We ran HSE06 on Sc on Al's site next to interstitial N in wurtzite AlN (P63mc) (charge +2, spin 1/2, about Cs symmetry, nucleus: N with 4 Al at 1.84 to 1.91 Å, 3.02 Å from the atom with the most spin, mean of 2 alike) (remark: the sign means little, as η is near 1) and found that its quadrupolar coupling constant CQ for nitrogen-14 is -0.20 MHz and its ηQ is 0.92.